Computed values

- Na<sub>2</sub>H<sub>6</sub>SnO<sub>6</sub> (#148), nanosheet, number of layers: 2: PBE0@PBE calculated bandgap energy 6.21 eV
- Ga3AlPAs3 (Cm), (010) surface, 9.9 Å film: HSE06@PBE calculated bandgap energy 1.45 eV
- AgCuSn (#139), (0 0 1) face, 19.9 Å thin film: PBEsol calculated bandgap energy 0.00 eV
- wurtzite zinc monoselenide (#186), (11-20) face, 6.0 Å thin film: PBEsol calculated bandgap energy 2.32 eV; vs observed: bulk ZnSe (wurtzite, P63mc): band gap 2.83 eV (300 K, direct)